DFT results

Compound  Space group  Case  Functional  Remark  Result
RuI3 (ruthenium(III) iodide)  P-31m  two-dimensional (2D) nanosheet, 1 monolayer  rVV10  -  ionization potential 5.40 eV
(001)-oriented CrNi2 surface  I4/mmm  film 16.0 angstroms in thickness  HSE  doubtful: it includes the strain energy of another functional's geometry  surface energy 2.18 J/m2
Ag2CdGeS2Se2  Fmm2  -  TASK  -  theoretical band gap 1.24 eV
(110)-oriented InGa2Sb3 surface  Cmc2_1  film 13.0 angstroms in thickness  rMS-RPBEl  -  electron affinity 3.69 eV
HfZr5Al6  Ima2  two widely spaced dopants  BEEF-vdW  doubtful: it includes the strain energy of another functional's geometry  interaction energy of the pair (negative for attraction) 0.003 eV
AlB2-type titanium diboride  P6/mmm  Pb at the Ti position, Pb doping level: 5.56%  r²SCAN  -  lattice constant a 3.031 Å; lattice constant c 3.293 Å; mean distance from the doped site to its 12 nearest neighbours 2.512 Å; change in volume per atom 2.655 %
La2Rh2Au  P4/mbm  -  r2SCAN+D3(BJ)  -  formation energy -0.77 eV/atom
GaSb (gallium antimonide)  -  film, in (100) orientation,, thickness ≈ 14 Å, Bi substituted for the outermost Sb  rSCAN  -  work function 4.28 eV
Zr3N2  R3m  -  r²SCAN  -  volume 14.6 Å³/atom
HfVCo4  F-43m  neutral vacancy on the Hf sublattice, calculated in a cell of 24 atoms  GGA-PBEsol  doubtful  net spin moment of the cell 0.000 μB
Sc2Ir3RuAs4  C222  -  r²SCAN  -  density 10.50 g/cm³; mean distance to the nearest neighbour 2.557 Å; lattice constant a 5.736 Å; lattice constant b 10.25 Å; lattice constant c 5.737 Å; mean distance from Ru to its 4 nearest neighbours 2.409 Å
BaCaTiSe4  P2_1/m  -  GGA-PBEsol  -  volume 28.0 Å³/atom